Simulation summary

According to r2SCAN, a neutral O interstitial in Ca4MgAg3 (P4/mmm) (32-atom cell) has a D(E) averaged from about 0.4 eV below to about 0.4 eV above EF of 0.660 states/eV per atom.

At the HSE06 level, Pd3Au (#139) shows a D(E) averaged from about 0.4 eV below to about 0.4 eV above EF of 1.028 states/eV per atom.

According to r2SCAN, the point defect Pd(Co) (next to 6 Co, 1 Mg and 7 Ti) in MgTi3Co4 (#166) (1 in 16) has a D(E) averaged from about 0.4 eV below to about 0.4 eV above EF of 0.397 states/eV per atom, a spin polarisation near the Fermi level of 65.51 %, a total magnetization of the cell of 9.071 μ_B and a maximum site-projected spin moment of 1.280 μ_B.

At the optB86b-vdW level, Ir2Rh (#141) shows a D(E) averaged from about 0.4 eV below to about 0.4 eV above EF of 1.091 states/eV per atom.